InGaZnO4 (amorphous, low density, 5.24 g/cm³), In atom (neighbours O at 2.05, 2.11, 2.14, 2.16 and 2.48 Å; nearest metal Ga at 3.05 Å; 6.65 Å from the defect) at an O vacancy holding one H (charge 0; as H on metal; the missing O was bonded to 1 In, 1 Ga and 1 Zn; nearest metals Zn at 1.9 Å, In at 2.3 Å, Ga at 3.2 Å, In at 3.7 Å and In at 3.8 Å) | HSE06 on r²SCAN geometries (remark: a learned potential made the glass; it may ionize in a larger cell; this form is never the stable one in HSE06) | s contribution to the local spin moment in the PAW sphere: 0.024 electrons | np↑ − np↓ within the atomic PAW sphere: 0.003 electrons | spin-up minus spin-down d occupation in the atom's PAW sphere: 0.000 electrons